Formula, Space group, Method, Plasma frequency [eV], Rms Fermi velocity [×10⁵ m/s], Resistivity times mean free path [×10⁻¹⁶ Ω m²], Lowest plasma frequency [eV], Highest plasma frequency [eV], Resistivity times mean free path along best axis [×10⁻¹⁶ Ω m²]
Sc2ZrInO, P4/mmm, r2SCAN, 3.14, 3.18, 17.7, 3.00, 3.41, 16.4
PtAlTe4, C2/m, r²SCAN+rVV10, 3.10, 5.06, 27.5, 2.55, 3.77, 20.2